Simulation summary

compound; system; theory; shortest Cu-Ta distance from the solute [Å]; QTAIM charge of the Cu solute [e]; Voronoi volume of the Cu solute [Å3]
Cu at the Σ5 (310)[001] symmetric tilt grain boundary in bcc Ta; most stable site, one solute atom per 1.04 nm²; r²SCAN; 2.59; -0.93; 16.7